DFT results

Crystal & System & Method & Mean density of states in a window of roughly ±0.2 eV centred on E$_{F}$ [states/eV per atom] & Mean carrier speed at the Fermi energy [10⁵ m/s] & ΔE vs. the undeformed cell [meV/atom] & Average of the two in-plane principal stresses (tension taken as positive) [GPa] \\
\hline
B2 ScAl & ε$_{biax}$ = -1.5% in the (001) plane, all other strains zero & optB88-vdW & 0.403 & 4.381 & 4.246 & -2.498 \\